Simulation summary

Formula; Space group; Theory; Remark; Formation energy referenced to the C2 phases of Hf₃S₂Se₂Te₂ and Zr₃S₂Se₂Te₂ [meV atom⁻¹]
monoclinic ZrHf₂S₂Se₂Te₂; C2, #5; LDA; doubtful: it includes the strain energy of another functional's geometry; 0.820